First-principles data

According to DFT (r2SCAN), SrIr3P2 (C2/m, no. 12) has an Ir 5d orbital occupancy per atom of 8.0, an Ir 5d-band center vs. E_F (occupied states) of -3.20 eV, a P 3p orbital occupancy per atom of 3.6 and a P 3p-band center vs. E_F (occupied states) of -5.23 eV. At the DFT (r2SCAN) level, W2Ru5GaB2 (P4/mbm, no. 127) shows a W 5d orbital occupancy per atom of 4.6, a W 5d-band center vs. E_F (occupied states) of -3.25 eV, a Ru 4d orbital occupancy per atom of 7.3, a Ru 4d-band center vs. E_F (occupied states) of -3.38 eV, a Ga 4s orbital occupancy per atom of 1.0 and a Ga 4s-band center vs. E_F (occupied states) of -7.91 eV.